Computed values

compound	space group	system	functional	remark	energy of substitution [eV]
ordered CdSnP$_{1.5}$Sb$_{0.5}$	C2	Se$_{P}$ (site 2 of 2), 1 in 12	r²SCAN+D3(BJ)+SOC	doubtful: it includes the strain energy of another functional's geometry	-0.04
3R-MoS2	R3m	Si substituting for Mo, 1 in 12	PET-OMat-S+D3(BJ) (machine-learned potential)	-	3.48
CaSO4	P6422	Y substituting for Ca, 1 in 6	r²SCAN+rVV10	-	2.17
In5AlPSb5	P1	Ga substituting for In (site 2 of 5), 1 in 20	r²SCAN+SOC	doubtful: it includes the strain energy of another functional's geometry	0.26